First-principles data

Zr₂V₂WMo (C2/m) was studied in r²SCAN, where its average DOS within approximately ±0.2 eV of the Fermi level equals 1.095 states/eV per atom.
TiMoS₄ (P6̄m2) ((0001)-plane biaxial strain: +1.5%) was studied in r2SCAN+D3(BJ) (remark: doubtful), where its average DOS within approximately ±0.2 eV of the Fermi level equals 0.171 states/eV per atom.
Within GGA-PBEsol, Fe₄Ni (Fmmm) ((001)-plane biaxial strain: +2%) is found to have an average DOS within approximately ±0.2 eV of the Fermi level of 1.086 states/eV per atom, a maximum site-projected spin moment of 2.414 Bohr magnetons and an avg. in-plane stress (+ = tension) of 5.961 GPa.
Within WC, RuCoPtSi₆ (Imm2) ((100)-plane biaxial strain: +1%) is found to have an average DOS within approximately ±0.2 eV of the Fermi level of 0.392 states/eV per atom.